First-principles data

DFT-r2SCAN run on IrMoTi2 [P4/mmm, No. 123] finished: formation energy from the elements = -0.67 eV atom⁻¹
DFT-r2SCAN run on Cu7La2Ba4O15 [Cmmm, No. 65] finished: formation energy from the elements = -1.95 eV atom⁻¹
DFT-r2SCAN run on Ni7Si [Fm-3m, No. 225] finished: formation energy from the elements = -0.20 eV atom⁻¹
r²SCAN+rVV10 run on Ga2Mg3Cl8 [C2/m, No. 12] finished: formation energy from the elements = -1.75 eV atom⁻¹
DFT-r2SCAN run on Pd3YGe2 [P6_3/mmc, No. 194] finished: formation energy from the elements = -0.75 eV atom⁻¹
DFT-r2SCAN run on MgPdPt [Pm] finished: formation energy from the elements = -0.62 eV atom⁻¹
DFT-r2SCAN run on PtCo2Nb2 [P4/mbm, No. 127] finished: formation energy from the elements = -0.31 eV atom⁻¹
r²SCAN+rVV10 run on C4H8N10O2 [P-1, No. 2] finished: formation energy from the elements = -0.08 eV atom⁻¹
DFT-r2SCAN run on Sn2Pd4MgY [R-3m, No. 166] finished: formation energy from the elements = -0.76 eV atom⁻¹
DFT-r2SCAN run on PdInBi [F-43m] finished: formation energy from the elements = -0.32 eV atom⁻¹
r²SCAN+rVV10 run on HfCe2K3Se6 [C2/m, No. 12] finished: formation energy from the elements = -1.82 eV atom⁻¹
DFT-r2SCAN run on Y3InGa [Fmm2] finished: formation energy from the elements = -0.64 eV atom⁻¹